DFT (PBEsol) predicts that Co3Ir3Ni2Si4 (I-42m) has an incompressibility of 220 GPa. DFT (PBEsol) predicts that Fe3Ga2Al (P4/mmm) has an incompressibility of 194 GPa. PET-MAD-S 1.6 (machine-learned potential) predicts that cubic Ba$_{2}$RhVO$_{6}$ (Fm$\bar{3}$m, cubic) has an incompressibility of 174 GPa. PET-OMAD-S (machine-learned potential) predicts that cubic V$_{6}$PtSi (Pm$\bar{3}$, cubic) has an incompressibility of 204 GPa. DFT (PBEsol) predicts that tetragonal TaRu$_{2}$Pt (I$\bar{4}$m2, tetragonal) has an incompressibility of 306 GPa. DFT (PBEsol) gives rhombohedral Pb$_{5}$SSe$_{3}$Te (R3m, rhombohedral) an incompressibility of 53 GPa. PET-MAD-S 1.6+D3(BJ) (machine-learned potential) gives SrYAgSe3 (Cmcm) an incompressibility of 49 GPa. MACE-MPA-0 (machine-learned potential) predicts that Na3ReO4 (I-42m) has an incompressibility of 42 GPa.